DFT results

[r2SCAN+rVV10] (010) YInSe3 surface in Cmc21, No. 36: E_surf = 0.12 J m⁻²